First-principles data

Al4PAs3 (space group Amm2), +2.25% biaxial strain in the (001) plane by GGA-PBEsol -> strain energy 7.472 meV atom⁻¹, mean in-plane stress σ∥ (positive = tensile) 2.345 GPa
InGa2B2P5 (space group I-4m2), +0.5% biaxial strain parallel to (001) by PET-OMAD-S (machine-learned potential) -> strain energy 0.462 meV atom⁻¹, mean in-plane stress σ∥ (positive = tensile) 0.854 GPa
SrAuBi (space group P6_3/mmc), +0.5% biaxial strain parallel to (10-10) by GGA-PBE -> strain energy 0.261 meV atom⁻¹, mean in-plane stress σ∥ (positive = tensile) 0.330 GPa
In2GaSb3 (space group Pm), [001] axis strained uniaxially by +1.5% by GGA-PBE -> strain energy 1.590 meV atom⁻¹, uniaxial stress σ (positive in tension) 1.016 GPa
TaNbMo2S8 (space group Imm2), (010) in-plane biaxial strain of +2%, no out-of-plane cell relaxation by PBE+D3(BJ) -> strain energy 10.96 meV atom⁻¹, mean in-plane stress σ∥ (positive = tensile) 4.964 GPa
ZrCo6Ge6 (space group P6/mmm), (0001) in-plane biaxial strain of +3%, no out-of-plane cell relaxation by PET-MAD-S 1.6 (machine-learned potential) -> strain energy 24.61 meV atom⁻¹, mean in-plane stress σ∥ (positive = tensile) 9.517 GPa
Zn2SSe (space group P3m1), [0001] axis strained uniaxially by -2.25% by Stillinger-Weber (force field) -> strain energy 3.798 meV atom⁻¹, uniaxial stress σ (positive in tension) -2.501 GPa
Al3PAs2 (space group I-4m2), [001] axis strained uniaxially by +2.4% by GFN1-xTB (tight binding) -> strain energy 2.221 meV atom⁻¹, uniaxial stress σ (positive in tension) 1.435 GPa